Task: estimate the r2SCAN meta-GGA result for BaSrCa4Ru8Si8 [P4/mmm].
Answer: E_form -0.71 eV atom⁻¹

Q: What does r²SCAN+rVV10 give for Ga4SbAsP2 [Pmn21]?
A: The E_form is -0.38 eV atom⁻¹.

Q: What does B3LYP give for CaCd11Zn11BeO24 [P1]?
A: The E_form is -1.49 eV atom⁻¹.

Task: estimate the r2SCAN meta-GGA result for Al2Cr2WO12 [P-1].
Answer: E_form -2.33 eV atom⁻¹

Task: estimate the r2SCAN meta-GGA result for Li10Mg3Zn7N10 [P-4m2].
Answer: E_form -0.51 eV atom⁻¹

Q: What does r²SCAN+U give for CaFe2O4 [Pnma]?
A: The E_form is -2.19 eV atom⁻¹.
When CaFe2O4 (Pnma) is measured, the formation enthalpy is -1479.5 kJ/mol, or -2.1906 eV/atom (298 K).

Q: What does r2SCAN meta-GGA give for Ir2Ga2Sn [Pbcn]?
A: The E_form is -0.39 eV atom⁻¹.

Task: estimate the r²SCAN+rVV10 result for Pd6B [C2/c].
Answer: E_form -0.20 eV atom⁻¹

Q: What does r2SCAN meta-GGA give for Na2SnSe2 [P2/c]?
A: The E_form is -0.88 eV atom⁻¹.

Q: What does r²SCAN+rVV10 give for CsRbW3Tc3Sb3Se3 [P2_1/m]?
A: The E_form is -0.40 eV atom⁻¹.

Q: What does r2SCAN meta-GGA give for AlB12C6N10 [Pmm2]?
A: The E_form is -0.88 eV atom⁻¹.

Task: estimate the r²SCAN+rVV10 result for NaRaBiTe3 [Cmcm].
Answer: E_form -1.03 eV atom⁻¹